First-principles data

ordered Ga0.5Al0.5O in No. 166 by HSE06 → lattice thermal conductivity in its best direction at 300 K by the Boltzmann equation in HSE06 44.17 W/(m K)